Computed values

When tetragonal Mn2Fe3Pd2Ni3 in P4/mmm is calculated with PET-OMat-S (machine-learned potential), the V/N is 12.7 Å^3/atom.
We ran r2SCAN on orthorhombic Ge5MgSe4Te2 in Pmm2 and found that its V/N is 24.3 Å^3/atom.